Compound	Case	Functional	Remark	Initial-state contribution to the In 1s binding energy shift from the average over In atoms in the defect-free film [eV]	Initial-state In 1s core-level binding energy shift relative to the same atom in the defect-free structure [eV]
amorphous indium gallium zinc oxide with an atomic ratio of In:Ga:Zn = 3:2:1	In atom (with a share of the trapped electrons; neighbours O at 2.13, 2.20, 2.23, 2.23 and 2.42 Å; nearest metal Ga at 3.07 Å; 1.98 Å from the defect) at an O vacancy (charge 0; the missing O was bonded to 3 In and 1 Ga; nearest metals Ga at 1.6 Å, In at 2.0 Å, In at 2.6 Å, In at 2.6 Å and In at 3.6 Å)	r2SCAN	not checked against measurements; a learned potential made the glass; with the core hole its sign may differ	0.27	0.30
a-In-Zn-O (cation ratio In:Zn = 1:2)	In atom (neighbours O at 2.08, 2.12, 2.14 and 2.18 Å; H at 1.87 Å; nearest metal In at 3.10 Å; 1.87 Å from the defect) at an O vacancy holding two H (charge +2; as one H on metal and a hydroxyl; the missing O was bonded to 2 In and 2 Zn; nearest metals In at 2.1 Å, Zn at 2.1 Å, Zn at 2.4 Å, In at 2.8 Å and Zn at 3.0 Å)	r2SCAN	not checked against measurements; a learned potential made the glass; without the cell's charged background, about 0.2 eV higher per unit of positive charge; with the core hole its sign may differ	0.17	0.38
a-In-Ga-O (cation ratio In:Ga = 1:2)	In atom (bonded to 5 O; to 6 O without the defect; 3.47 Å from the defect) at interstitial H (charge -1; as a hydroxyl; nearest metals Ga at 2.3 Å, Ga at 2.5 Å, Ga at 2.5 Å, Ga at 2.6 Å and In at 3.0 Å)	r2SCAN	not checked against measurements; a learned potential made the glass; metals trap two of the electrons, and in HSE06 such forms are almost never as stable as charge +1; includes a lasting rearrangement of the glass; without the cell's charged background, about 0.2 eV higher per unit of positive charge; with the core hole its sign may differ	-0.01	0.14
amorphous In-Ga-Zn oxide (In:Ga:Zn = 10:1:1)	In atom (bonded to 6 O; 3.35 Å from the defect) at an O vacancy with one H 2.1 Å away (charge -1; as H on metal; the missing O was bonded to 3 In and 1 Zn; the metals nearest to the vacant site are In at 1.6 Å, In at 1.8 Å, Zn at 2.4 Å, In at 2.8 Å and In at 3.5 Å)	r2SCAN	not checked against measurements; a learned potential made the glass; it may ionize in a larger cell; metals trap two of the electrons, and in HSE06 such forms are almost never as stable as charge +1; without the cell's charged background, about 0.2 eV higher per unit of positive charge; with the core hole its sign may differ	0.01	0.06
a-InGaZnO4 cooled at a rate of 3 × 10¹² K/s	In atom (with a share of the trapped electrons; neighbours O at 2.14, 2.22 and 2.29 Å; nearest metal In at 2.98 Å; 1.41 Å from the defect) at an O vacancy (charge 0; the missing O was bonded to 2 In and 1 Ga; nearest metals In at 1.4 Å, In at 2.3 Å, Ga at 2.4 Å, In at 3.1 Å and Zn at 3.2 Å)	r2SCAN	not checked against measurements; a learned potential made the glass; with the core hole its sign may differ	0.39	-0.04
amorphous indium gallium zinc oxide with an atomic ratio of In:Ga:Zn = 2:1:1	In atom (bonded to 4 O; 3.46 Å from the defect) at an O vacancy (charge 0; the missing O was bonded to 3 In and 1 Zn; nearest metals Zn at 1.5 Å, In at 2.1 Å, In at 2.1 Å, In at 2.6 Å and In at 3.5 Å)	r2SCAN	not checked against measurements; a learned potential made the glass; it may ionize in a larger cell; with the core hole its sign may differ	0.48	0.02
a-In-Ga-O (cation ratio In:Ga = 2:1)	In atom (neighbours O at 2.11, 2.15, 2.19, 2.19 and 2.26 Å; H at 1.88 Å; nearest metal Ga at 3.05 Å; 1.88 Å from the defect) at an O vacancy holding one H (charge -1; as H on metal; the missing O was bonded to 4 In; nearest metals In at 2.1 Å, In at 2.2 Å, In at 2.3 Å, In at 2.4 Å and Ga at 2.7 Å)	r2SCAN	not checked against measurements; a learned potential made the glass; it may ionize in a larger cell; metals trap two of the electrons, and in HSE06 such forms are almost never as stable as charge +1; without the cell's charged background, about 0.2 eV higher per unit of positive charge; with the core hole its sign may differ	-0.12	0.17
amorphous In-Ga-Zn oxide (In:Ga:Zn = 3:1:1)	In atom (bonded to 5 O; 2.70 Å from the defect) at interstitial H (charge +1; as a hydroxyl; nearest metals In at 2.6 Å, Ga at 2.7 Å, In at 2.7 Å, In at 2.8 Å and In at 2.8 Å)	r2SCAN	not checked against measurements; a learned potential made the glass; without the cell's charged background, about 0.2 eV higher per unit of positive charge; with the core hole its sign may differ	0.35	0.13
a-In-Zn-O (cation ratio In:Zn = 5:1)	In atom (bonded to 6 O; 2.96 Å from the defect) at interstitial H (charge -1; as H on metal; nearest metals In at 1.8 Å, In at 1.9 Å, In at 3.0 Å, In at 3.5 Å and Zn at 3.6 Å)	r2SCAN	not checked against measurements; a learned potential made the glass; usually not the lowest form at this charge; without the cell's charged background, about 0.2 eV higher per unit of positive charge; with the core hole its sign may differ	0.05	0.09
a-In-Ga-O (cation ratio In:Ga = 3:1)	In atom (with a share of the trapped electrons; neighbours O at 2.18, 2.22, 2.24 and 2.26 Å; nearest metal In at 2.94 Å; 1.61 Å from the defect) at an O vacancy (charge 0; the missing O was bonded to 3 In; nearest metals In at 1.6 Å, In at 1.8 Å, In at 2.3 Å, Ga at 3.6 Å and In at 3.8 Å)	r2SCAN	not checked against measurements; a learned potential made the glass; with the core hole its sign may differ	0.44	0.58
amorphous indium gallium zinc oxide with an atomic ratio of In:Ga:Zn = 4:1:1	In atom (bonded to 6 O; 3.77 Å from the defect) at interstitial H (charge -1; as a hydroxyl; nearest metals In at 2.6 Å, In at 2.7 Å, In at 2.8 Å, Zn at 3.2 Å and In at 3.2 Å)	r2SCAN	not checked against measurements; a learned potential made the glass; it may ionize in a larger cell; metals trap two of the electrons, and in HSE06 such forms are almost never as stable as charge +1; without the cell's charged background, about 0.2 eV higher per unit of positive charge; with the core hole its sign may differ	-0.41	0.12
amorphous indium gallium zinc oxide with an atomic ratio of In:Ga:Zn = 1:1:4	In atom (bonded to 5 O; to 6 O without the defect; 2.88 Å from the defect) at an O vacancy (charge +2; the missing O was bonded to 2 In and 2 Zn; nearest metals Zn at 2.2 Å, Zn at 2.2 Å, Ga at 2.7 Å, In at 2.8 Å and In at 2.9 Å)	r2SCAN	not checked against measurements; a learned potential made the glass; without the cell's charged background, about 0.2 eV higher per unit of positive charge; with the core hole its sign may differ	0.18	0.37